First-principles data

## reaction of SnCl4 with SiHCl3 to form Sn(SiCl3)Cl3 and HCl in the gas phase
r2SCAN-D4//ωB97X-D3(BJ) results
remark: not checked against measurements
298 K reaction enthalpy: 48.3 kJ/mol

## gas-phase reaction Zn(C2H5)F → ZnF + C2H5
rev-vdW-DF2//PBE0-D3(BJ) results
remark: not checked against measurements
ΔH_298K of reaction: 284.0 kJ/mol

## gas-phase oxidative-addition pathway from RuCl2(CO)2 + H2 to RuH2Cl2(CO)2
PW6B95-D3(BJ)//ωB97X-D3(BJ) results
remark: the same calculation in ωB97M-V missed its lab check on transition metals' reaction enthalpies; a species has a lower, rearranged form
298 K reaction enthalpy: 9.9 kJ/mol

## gas-phase reaction Mo(MeCp)(CO)(NO) + Si(OH)(NH2)3 → MoH(OSi(NH2)3)(MeCp)(CO)(NO), second reactant: a molecular model of a silanol on nitride; surface modeled: silicon nitride
r2SCAN-D4//ωB97X-D3(BJ) results
remark: not checked against measurements
298 K reaction enthalpy: -120.2 kJ/mol

## gas-phase reaction Al(iPr-amd)Cl2 → AlCl2 + iPr-amd, iPr-amd: N,N'-diisopropylacetamidinate
CCSD(T)//PBE0-D3(BJ) results
remark: not checked against measurements
ΔH_298K of reaction: 529.9 kJ/mol

## the gas-phase reaction HCl + Si(OCH3)(OSiH3)3 → CH3OH + SiCl(OSiH3)3, second reactant: a molecular model of a methoxy group; surface modeled: silica
PBE0-D3(BJ)//ωB97X-D3(BJ) results
remark: not checked against measurements
298 K reaction enthalpy: 13.2 kJ/mol

## gas-phase reaction Mo(OEt)6 + NH3 → Mo(NH2)(OEt)5 + EtOH
ωB97M-V//PBE0-D3(BJ) results
remark: not checked against measurements
ΔH_298K for the reaction: 49.5 kJ/mol
free energy change ΔG for the reaction at 298 K, 1 bar: 38 kJ/mol
free energy change ΔG for the reaction at 500 K, 1 bar: 29 kJ/mol
free energy change ΔG for the reaction at 700 K, 1 bar: 20 kJ/mol

## the gas-phase reaction BH2(vinyl) → BH + C2H4
ωB97M(2)//PBE0-D3(BJ) results
remark: not checked against measurements
ΔH_298K for the reaction: 380.8 kJ/mol